Calculated properties

m-HfO2, sulfur-yttrium pair (S_{O}–Y_{Hf}), charge +3, on the O site with 3 Hf at 2.04 to 2.14 Å, atom: O with 1 S at 1.73 Å, 2 Hf at 2.17 to 2.34 Å and 1 Y at 2.28 Å, 1.7 Å from the defect / r2SCAN / QTAIM atomic charge of O in the ground state: -1.23 e / change in O Bader charge relative to the perfect crystal: 0.06 e
Al2O3 on (0001) 4H-SiC, Al atom (bonded to 5 O at 1.86 to 2.02 Å; 2.9 Å from the defect's centre; 4.3 Å into the amorphous Al2O3 from the interface at the C face (000-1) of 4H-SiC) at an O vacancy (charge +2; 5.3 Å into the amorphous Al2O3 from the interface at the C face (000-1) of 4H-SiC) in a stack / PBEsol ΔSCF on HSE06 geometries (remark: atoms' shifts narrowly missed their lab check; one small model of the interface; includes a wider rearrangement of the stack; the frozen core made Al's shifts 12% off in test molecules) / Al 2p core-level shift with respect to the mean binding energy in the interior of a-Al2O3 without the defect: 1.78 eV / initial-state component of the Al 2p binding-energy shift, referenced to the average peak position inside the pristine a-Al2O3: 1.96 eV / Al 2p binding energy shift arising from final-state effects, relative to the average line inside the amorphous Al2O3 in the absence of the defect: -0.18 eV
slab model of the monoclinic HfO2 (-111) surface (P21/c, free-standing, 6 cation layers), 2 H2O per face per 44 Å² cell, with 2 Al substituting Hf and 1 O vacancy in the same cell, dopants in cation layer 2 / LDA on r2SCAN+rVV10 geometries (remark: the same calculation in r2SCAN+rVV10 missed its lab check) / ΔE_seg vs. mid-slab site (< 0 if segregation is favored): -0.437 eV per Al
SiO2 on Si(001), Si dangling bond (backed by three Si, a centre of the Pb family) near the interface, 0.9 Å into the Si from interface 1, total charge -1, reaction: Si-H + H in a bond of the channel → bare Si + H2 / HISS (remark: one path at one site in one model; the bonds that change differ from those named; the same calculation in HSE06 missed its lab check) / energy of the transition state relative to the neutral dangling bond alone, H2 in the gas and an electron at the conduction edge of Si: 0.57 eV / energy of the final state relative to the neutral dangling bond alone, H2 in the gas and an electron at the conduction edge of Si: -0.08 eV
zinc-blende ZnS [F-43m], Cl on S's site next to a vacancy of Zn, in its lowest form at each charge / HSE06 (remark: not checked against measurements) / formation enthalpy change ΔH_f of the defect (q = -1, E_F = E_VBM) at -1.5% hydrostatic volumetric strain: -37 meV / formation enthalpy change ΔH_f of the defect (q = -1, E_F = E_VBM) at +1.5% hydrostatic volumetric strain: 20 meV / formation enthalpy change of the defect in charge state -1 with -2% equibiaxial strain in the (001) plane, Fermi energy at the valence-band edge: -115 meV / formation enthalpy change of the defect in charge state -1 with +2% equibiaxial strain in the (001) plane, Fermi energy at the valence-band edge: -88 meV / strain-induced shift in formation energy for charge state q = -1 with E_F at the valence band maximum, uniaxial stress along [110], ε = -1%: -53 meV / strain-induced shift in formation energy for charge state q = -1 with E_F at the valence band maximum, uniaxial stress along [110], ε = +1%: -20 meV
amorphous oxide of In and Zn in the atomic ratio 2:1, In atom (bonded to 6 O; 3.75 Å from the defect) at an O vacancy holding one H (charge +1; as H on metal; the missing O was bonded to 2 In and 1 Zn; nearest metals Zn at 1.8 Å, In at 2.1 Å, In at 2.6 Å, In at 3.7 Å and Zn at 3.8 Å) / HSE06 on r2SCAN geometries (remark: such values missed their lab check, which had only other elements; a learned potential made the glass; includes a lasting rearrangement of the glass; the sign means little, as η is near 1) / indium-115 quadrupolar coupling C_Q: 323 MHz
α-PdCl2 (110), reaction PdH* + Cl* + H2(g) → PdH2* + HCl(g) at a top Pd atom (originally bonded to 4 Cl), A = 1.55 nm² per surface cell / rev-vdW-DF2//r2SCAN+rVV10 (remark: not checked against measurements; a state may be metastable) / ligand uptake energy (negative = exothermic): 0.78 eV
bare wurtzite ZnO(10-10) surface, surface O atom (bonded to 3 Zn, and to In of the adsorbate; 0.1 Å above the adsorbate-free surface's top heavy atom; one of 2 alike) beside the adsorbed product of the step InMe3 → InMe2* + Me*, adsorbed at a surface density of 0.75 × 10¹⁴ per cm² / HSE06 ΔSCF on r2SCAN+rVV10 geometries (remark: its lab check passed, but had no case like this; the product may have lower forms) / O 1s binding energy (referenced to the vacuum level of the adsorbate-free surface, calibrated to one measured line): 534.90 eV / binding energy offset of the oxygen 1s photoemission peak from the substrate's own peak: -0.47 eV
monoclinic ZrO2 [P21/c], S on O's site, charge -1, spin 1/2, on the O site with 3 Zr at a mean 2.09 Å, about C1 symmetry, nucleus: Zr with 7 O at 2.06 to 2.30 Å, 5.63 Å from the atom with the most spin / r2SCAN on HSE06 geometries (remark: not checked against measurements) / ⁹¹Zr nuclear quadrupole coupling constant (NQCC): -24.8 MHz
ZrHfO4 [Pc], strontium incorporated on the hafnium sublattice (Sr_{Hf}), total spin moment of 1 μB in the -1 charge state and 0 μB in the -2 charge state / DD-r2SCAN (remark: one charge is never the lowest (negative U); such barriers missed their lab check, and real ones can be far lower) / classical e⁻ capture barrier (CCD curve crossing, q_initial = -1): 1.41 eV
amorphous oxide of Ga and Zn in the atomic ratio 2:1, O atom (neighbours Ga at 1.86 Å (which has 4 O), Ga at 1.87 Å (4 O), Ga at 1.90 Å (5 O)), defect-free quenched configuration #6 / r2SCAN (remark: not checked against measurements; a learned potential made the glass) / initial-state O 1s binding energy relative to the average for oxygen in the defect-free film: 0.62 eV
Mo(N(CH3)2)4 adsorbed on Mo(321) precovered with 5.4 CH3 per nm², lateral cell area: 1.67 nm² / RPBE//rev-vdW-DF2 (remark: the same calculation in rev-vdW-DF2 missed its lab check on clean surfaces; the layer rearranges into a higher form than its reference, and a lower one may exist; the search may have missed a lower arrangement of the layer) / E_ads (negative if bound): 2.21 eV
aq. ClO⁻ oxidation of SiF3-SiH3 (Si-Si bond, Si cluster model), +3 explicit H₂O, c(etchant) = 1 mol/L, stepwise oxidation, alternative to the most favorable path found / PBE0-D3(BJ)/SMD//B3LYP-D4 (remark: this method missed its lab check; rough, as a constrained structure stands in for a saddle; only the oxidant's O transfer was searched, and its Cl transfer may be much faster) / Gibbs free energy of activation ΔG‡ at 25 °C for the greatest climb from the reactants or any previously reached minimum: 59.5 kJ mol⁻¹
the gas-phase oxidative addition MoHCp(CO)2 + SiH2Cl2 → MoH(SiH2Cl)CpCl(CO)2 / transition-state theory with Eckart tunneling on PBE0-D3(BJ)//ωB97X-D3(BJ) (remark: the same calculation in ωB97M-V missed its lab check on rates; overstated, as the saddle lies below the reactants; may be far slower at low pressure) / base-10 logarithm of the limiting high-pressure rate constant k_∞ in cm³ molecule⁻¹ s⁻¹ at 100 °C: -9.6 / base-10 logarithm of the limiting high-pressure rate constant k_∞ in cm³ molecule⁻¹ s⁻¹ at 200 °C: -10.0 / base-10 logarithm of the limiting high-pressure rate constant k_∞ in cm³ molecule⁻¹ s⁻¹ at 300 °C: -10.8 / base-10 logarithm of the limiting high-pressure rate constant k_∞ in cm³ molecule⁻¹ s⁻¹ at 400 °C: -11.5
HfO2/SiO2 on Si0.75Ge0.25(001) strained to Si, O vacancy with added H and OH (charge 0; 0.2 Å into the amorphous SiO2 from the Si0.75Ge0.25/SiO2 interface at the channel's upper face; nearest its centre are O at 1.0 Å, H at 1.2 Å and Si at 1.5 Å) in a stack / PBEsol on HSE06 geometries (remark: atoms' shifts narrowly missed their lab check; one small model of the interface; the alloy is an ordered stand-in) / initial-state Si 2p binding energy shift due to the defect, for a single atom 4.4 Å from the defect centre: 0.10 eV / initial-state O 1s binding energy shift due to the defect, for a single atom 4.7 Å from the defect centre: -0.14 eV / initial-state Si 2p binding energy shift due to the defect, for a single atom 4.7 Å from the defect centre: -0.09 eV / initial-state Si 2p binding energy shift due to the defect, for a single atom 4.8 Å from the defect centre: -0.10 eV / change in Si 2p binding energy on introducing the defect (initial-state model, single atom, lower in value of 2 kinds of site 5.2 Å from the defect centre): -0.05 eV / defect-induced Si 2p XPS binding energy shift in the initial-state approximation for the one atom of the higher-valued of 2 types located 5.2 Å from the center of the defect: 0.01 eV
In-Ga-Zn oxide (amorphous, 1:1:2 metal atomic ratio), O atom (bonded to 2 In and 1 Ga at 1.86 to 2.09 Å), defect-free quenched configuration #8 / r2SCAN with semicore states (remark: such values missed their lab check; a learned potential made the glass) / C_Q (e²qQ/h) of ¹⁷O: 5.53 MHz
Ia-3 phase of In2O3 with bromine incorporated at 2.08% of its oxygen sites (9.5×10²⁰ dopants per cm³), regularly spaced neutral dopants, constrained to the pristine r2SCAN cell, no SO coupling / LAK on r2SCAN geometries (remark: not checked against measurements) / electron–dopant scattering potential (rms matrix element × cell volume) for states 0.62 Å⁻¹ apart and 1.21 eV from the band edge: 22 eV Å³
MoF5(NiPr2)⁺ → MoF5⁺ + NiPr2 (gas phase) / ωB97M-V//ωB97X-D3(BJ) (remark: not checked against measurements; the ion is at best metastable) / E_diss at 0 K: 2.98 eV
RuSi [Pm-3m], interstitial Re / optB86b-vdW on r2SCAN geometries (remark: not checked against measurements; it pushes an atom of Ru off its site) / dissolution energy of Re, referenced to bulk Re: 7.34 eV
orthorhombic Sb2Se3 [Pnma], tin incorporated on the selenium sublattice (Sn_{Se}), Wyckoff position 4c, coordinated by 3 Sb at an average distance of 2.87 Å / HSE06 / nearest-neighbor Sn-Se distance (charge state +4): 2.66 angstrom / Sn dopant offset from the lattice site at q = +4: 1.59 angstrom / nearest-neighbor Sn-Se distance (charge state 0): 2.78 angstrom / Sn dopant offset from the lattice site at q = 0: 0.70 angstrom / nearest-neighbor Sn-Sb distance (charge state -2): 2.86 angstrom / Sn dopant offset from the lattice site at q = -2: 0.26 angstrom
gaseous CoCp(PMe3), name: (cyclopentadienyl)(trimethylphosphine)cobalt / G0W0@ωB97X-D3(BJ)//ωB97X-D3(BJ) (remark: not checked against measurements) / ionization energy of occupied level 25, counted from the highest, degenerate levels grouped: 18.1 eV / ionization energy of occupied level 26, counted from the highest, degenerate levels grouped: 21.6 eV / ionization energy of occupied level 27, counted from the highest, degenerate levels grouped: 22.7 eV / ionization energy of occupied level 28, counted from the highest, degenerate levels grouped: 24.5 eV / ionization energy of occupied level 29, counted from the highest, degenerate levels grouped: 26.0 eV
amorphous oxide of In and Zn in the atomic ratio 1:2, O atom (of those within 4 Å) whose 1s level changes most at an O vacancy (charge 0) / r2SCAN with half a core hole (remark: such values missed their lab check; a learned potential made the glass; some sites may ionize in a larger cell; some sites aren't minima in HSE06; some sites include a lasting rearrangement of the glass) / mean O K-edge absorption centroid energy of the 3 O atoms bonded to 1 In and 2 Zn (window 528–548 eV, broadening 1 eV, energy scale calibrated to the measured peak of ZnO): 538.63 eV / mean O K-edge absorption centroid energy of the 9 O atoms bonded to 1 In and 3 Zn (window 528–548 eV, broadening 1 eV, energy scale calibrated to the measured peak of ZnO): 538.66 eV / mean shift of the O K-edge absorption onset relative to the same atom in the defect-free structure (26 sites): -0.38 eV / defect-induced shift of the O K-edge XAS onset for the same atom (lowest of 26 sites): -1.05 eV / chemical shift of the O K absorption edge onset relative to the same atom with no defect (top of the range over 26 sites): 0.17 eV / standard deviation (1σ) of the O K-edge absorption onset shift over 26 sites: 0.30 eV
cubic diamond (C), nitrogen-silicon pair (N_{C}–Si_{C}), charge 0, spin 1/2, about Cs symmetry, nucleus: C with 4 C at 1.49 to 1.55 Å, 1.49 Å from the atom with the most spin / PBEsol on HSE06 geometries / ¹³C Fermi contact term a: -8.25 MHz / ¹³C anisotropic hyperfine parameter b (A∥ = a + 2b): 0.95 MHz / net spin within the atom's Voronoi cell: 0.001 electrons
individual H atom on the (100) surface of Nb / r2SCAN+rVV10 / nearest-neighbour distance to Nb at the preferred adsorption site: 1.96 angstrom / h_ad at the global-minimum site (zero at the clean surface's outermost atom): 1.43 angstrom / Bader charge at the most stable site: -0.59 e / abs(m_s) of the adatom from Hirshfeld partitioning, lowest-energy adsorption site: 0.00 Bohr magnetons